GaAl3Sb4 in P-43m by r2SCAN+rVV10 and r2SCAN -> C11 87.4 GPa, C12 41.9 GPa, C44 41.7 GPa
Ca6Sn2NF in Fm-3m, conduction electrons by HSE06 + spin-orbit coupling -> S at carrier concentration 1e+18 cm⁻³ and T = 300 K -348 μV/K, S at carrier concentration 1e+19 cm⁻³ and T = 300 K -166 μV/K, S at carrier concentration 1e+20 cm⁻³ and T = 300 K -55 μV/K